Calculated properties

## RuAl/Hf0.5Zr0.5O2/RuAl capacitor (polar Pca2_1 (001) film, (110) electrodes, short-circuited), 8 cation planes thick, ordered alloy, CsCl-type RuAl strained to fit the film, abrupt single-domain model, polarization counted from cubic fluorite, with 1/2 N added for each outermost cation at its top interface, polarized away from the top interface
PBEsol on r²SCAN+rVV10 geometries results
remark: not checked against measurements
out-of-plane electric field Ez inside the film (negative if antiparallel to P): -0.4 MV/cm

## the reaction ZrCl4(g) + 13/6 [AlI3]2(g) + 13/2 H2(g) → ZrAl3(s) + 4/3 AlCl3(g) + 13 HI(g)
optB88-vdW//rev-vdW-DF2 results
remark: this method missed its lab check, putting depositions too far uphill
electronic energy change of the reaction, ΔE: 14.47 eV
ΔG_rxn (200 °C, each gas at 1 bar): 10.73 eV
ΔG_rxn (300 °C, each gas at 1 bar): 10.05 eV
ΔG_rxn (400 °C, each gas at 1 bar): 9.38 eV

## F adatom on the Si-terminated IrSi(011) surface, axes b < a < c, 1.3 F atoms/nm², most stable site
RPBE on rescaled rev-vdW-DF2 geometries results
remark: the same calculation in rev-vdW-DF2 missed its lab check on pure metals
chemisorption energy of F relative to HF(g) − ½ H2(g), negative if exothermic: -1.45 eV

## h-boron nitride, complex formed by an O-for-N substitution and a C-for-B substitution, at the measured lattice, charge 0
r²SCAN results
Bader atomic charge at a single B site (distance to defect centre: 3.3 Å): 2.21 e
Bader atomic charge at a single B site (distance to defect centre: 3.4 Å): 2.23 e
Bader atomic charge at a single B site (distance to defect centre: 3.6 Å): 2.22 e

## gaseous GaMe(PH3), name: methyl(phosphine)gallium
binary-encounter-Bethe (BEB) theory on G0W0 levels//ωB97X-D3(BJ) results
remark: not checked against measurements
Maxwellian electron-impact ionization rate coefficient at Te = 2 eV: 9.5e-16 m³/s
Maxwellian electron-impact ionization rate coefficient at Te = 3 eV: 5.2e-15 m³/s
Maxwellian electron-impact ionization rate coefficient at Te = 5 eV: 2.5e-14 m³/s
Maxwellian electron-impact ionization rate coefficient at Te = 10 eV: 1.1e-13 m³/s

## Al vacancy near the interface of Al0.5Ga0.5N strained in-plane to the GaN(0001) lattice, 4.1 Å into the Al0.5Ga0.5N from interface 1, the Ga face, (0001), of GaN against Al0.5Ga0.5N, at a site bonded to 4 N, Fermi level at the VBM of GaN, against fcc Al
HISS results
remark: one site in one model; a hybrid's energy for a metal is a doubtful reference; not checked against measurements
E_form(q = 0): 10.03 eV
E_form(q = -1): 11.72 eV
E_form(q = -2): 13.96 eV
E_form(q = -3): 16.54 eV

## O/Mo(110) (2×1), θ = 0.5 ML, threefold-hollow adsorption, one impact of a neutral 50 eV Ar atom, incident at 30° from the normal, on a line that passes 0.18 Å from Mo at the top and 1.82 Å from O 1.1 Å above the top, slab at 0 K, depths below the host's highest atom, negative above it
r²SCAN molecular dynamics results
remark: one trajectory, not a mean
slab kinetic energy at 113.6 fs: 9.25 eV
slab kinetic energy at 533.6 fs: 5.76 eV

## gaseous Ge(GeH3)Cl3, name: trichloro(germyl)germane
binary-encounter-Bethe (BEB) theory on G0W0 levels//ωB97X-D3(BJ) results
remark: not checked against measurements
total electron-impact ionization cross section at 100 eV: 16.9 Å²
total electron-impact ionization cross section at 200 eV: 12.7 Å²
total electron-impact ionization cross section at 500 eV: 7.13 Å²
total electron-impact ionization cross section at 1000 eV: 4.24 Å²

## amorphous InGaZnO4, Zn atom (bonded to 4 O; to 5 O without the defect; 3.60 Å from the defect) at an O vacancy with one H 2.3 Å away (charge -1; as H on metal; the missing O was bonded to 3 In and 1 Ga; the metals nearest to the vacant site are In at 1.9 Å, In at 1.9 Å, Ga at 2.1 Å, In at 2.6 Å and Ga at 3.6 Å)
r²SCAN results
remark: not checked against measurements; a learned potential made the glass; it may ionize in a larger cell; metals trap two of the electrons, and in HSE06 such forms are almost never as stable as charge +1; without the cell's charged background, about 0.2 eV higher per unit of positive charge; with the core hole its sign may differ
initial-state Zn 1s core-level binding energy shift relative to the Zn average in the defect-free film: 0.16 eV
Zn 1s BE shift (initial state only, same atom, defective minus pristine): 0.32 eV

## monoclinic HfO2(001) hydroxylated to 7.6 bridged OH groups/nm², Zr atom (in C11H24N3Zr; bonded to 3 N and 2 C, and to 2 O of the surface) of reacted ZrCp(NMe2)3 (turned into C11H24N3Zr (with H from the slab, on Hf and O)), coverage 0.95 per nm²
PBEsol ΔSCF on r²SCAN+rVV10 geometries results
remark: its lab check passed, but had no case like this; its calibration, in a metal, may not carry over; other products may be lower; less sure for a transition metal in a compound
BE(Zr 3d5/2) relative to E_vac of the surface prior to adsorption (single-line experimental calibration): 185.66 eV

## aqueous conversion of [MoO(C2O4)(OH)(H2O)2] (distorted octahedral, doublet, ligand bound by 2 carboxyl O) to [MoO(C2O4)(OH)(H2O)] (trigonal bipyramidal, doublet, ligand bound by 2 carboxyl O), balanced by liquid water; ligand, in any protonation state: oxalate
LC-ωPBE-D3(BJ)/SMD//B3LYP-D4 with no outer waters results
remark: not checked against measurements
ΔG° at 25 °C: 5.7 kJ/mol

## H/Si0.5Ge0.5(100)-(2×1) with two H per dimer, one on each atom, surface Si atom (bonded to H, Si and Ge, and to S of the adsorbate; 0.1 Å above the adsorbate-free surface's top heavy atom) beside adsorbed atomic S, coverage 0.82 per nm²
r²SCAN on r²SCAN+rVV10 geometries results
remark: one random arrangement of the alloy; a bond of the surface opens
Bader atomic charge q(Si) in the electronic ground state: 1.40 e
Si Bader charge (core-hole state, incl. hole charge): 0.21 e

## O dangling bond (backed by two Hf) with F in place of the O near the interface of amorphous HfO2 on monolayer WS2, 1.4 Å into the amorphous HfO2 from interface 2
r²SCAN+rVV10 results
remark: one site in one model; shallow levels aren't counted
charge state of lowest formation energy for EF from Ev to Ec of monolayer WS2: 0.00 e

## fluorinated anatase TiO2(001), with 4.7 terminal F per nm², recoil ejection of F from the surface, kick along the outward normal to the F atom, which has 1 F-Ti bond to the surface and is outermost, 1.28 nm² cell at 0 K
r²SCAN results
remark: on a coarse k-mesh that may miss the band edges
calculated slab Eg before the momentum kick: 2.87 eV

## dissociation of SiCl2N(C(CH3)(NCH3))(CH3)* into Me-amd* and SiCl2* on Co/Si-terminated CoSi2(110), Me-amd: N,N'-dimethylacetamidinate
rev-vdW-DF2 results
remark: this method missed its lab check
transition-state energy relative to the adsorbed reactant: 0.27 eV

## amorphous phase of In-Ga-Zn-O with 1:3:6 cation stoichiometry, In atom (with a share of the trapped electrons; neighbours O at 2.14, 2.16 and 2.26 Å; nearest metal Zn at 2.56 Å; 3.63 Å from the defect) at interstitial H (charge -1; as a hydroxyl; nearest metals Zn at 2.3 Å, Zn at 2.4 Å, Ga at 2.6 Å, Zn at 2.6 Å and In at 3.0 Å)
r²SCAN results
remark: a learned potential made the glass; metals trap two of the electrons, and in HSE06 such forms are almost never as stable as charge +1; includes a lasting rearrangement of the glass
s-electron gain inside the atomic sphere vs. the same atom with no defect: 0.21